{"formula": "orthorhombic praseodymium gallate", "xc": "DFT (r2SCAN)", "ΔEf [eV atom⁻¹]": -2.9}
{"formula": "Pd3Zn", "sg": "I4/mmm, No. 139", "case": "(001) facet", "xc": "DFT (r2SCAN)", "surface energy per unit area [J/m²]": 1.6}
{"formula": "SrAg2GeTe4", "sg": "I222", "case": "(010) surface", "xc": "DFT (r2SCAN)", "adsorption energy of intact H2 (r²SCAN) [eV]": -0.06}
{"formula": "Y3Pd3InAl2", "sg": "Amm2, No. 38", "xc": "r²SCAN+rVV10", "cell volume per atom [Å³ per atom]": 20}